| crystal | symmetry | case | theory | remark | result |
|---|---|---|---|---|---|
| tetragonal ordered Mg₀.₅Zn₀.₅O | P4/mmm, No. 123 | (001) biaxial strain, ε = +1% | r2SCAN | - | strain energy 1.578 meV/atom; ⟨σ_∥⟩ (tension positive) 2.764 GPa |
| trigonal Al₃PAs₂ | P3m1, No. 156 | (0001) plane strained biaxially by +1%, remaining dimensions unchanged | PBEsol | without LO-TO splitting | top zone-centre optical mode 419 1/cm |